## monoclinic hafnia, pair made of a Sr-on-Hf substitution and a Ta-on-Hf substitution, charge -2, spin 1/2, about C1 symmetry, nucleus: Hf with 7 O at 2.05 to 2.23 Å, 3.4 Å from the atom with the most spin
PBEsol on HSE06 geometries results
remark: hardly checked against measurements for such a metal; the isotropic part lacks core polarization
isotropic ¹⁷⁷Hf hyperfine coupling a: 22.7 MHz
axial ¹⁷⁷Hf hyperfine coupling b (A∥ = a + 2b): -0.42 MHz